Simulation summary

| formula | system | functional | remark | segregation energy relative to a substitutional site in bulk NiSi2 (negative = favorable segregation) [eV] |
|---|---|---|---|---|
| Ni_Si at the coincidence-site-lattice interface between Si-terminated NiSi2(111) and N-terminated TiN(111) | Si-site antisite (2.0 Å from the interface plane, one per 0.88 nm²), 7:12 commensurate cells, misorientation 10.9°, TiN strains -2.8% and -2.8% | DFT-r2SCAN | not checked against measurements; an idealized interface, with no sites tried inside the TiN | 0.68 |
| Al substituting for Ni at the coincidence interface of Si-terminated NiSi2(111) with O-terminated α-quartz SiO2(0001) | substitutional on Ni (2.3 Å from the interface plane, one solute per 0.88 nm²), 7:4 commensurate cells, misorientation 19.1°, SiO2 strains 2.4% and 2.4% | DFT-r2SCAN | not checked against measurements; an idealized interface, with no sites tried inside the SiO2; the partner has distorted | -0.66 |
| W substituting for Ni at the Σ5 (210)[001] symmetric tilt grain boundary in fluorite NiSi2 | solute in place of a boundary-plane Ni atom, 1 per 1.30 nm² | DFT-r2SCAN | not checked against measurements | -1.20 |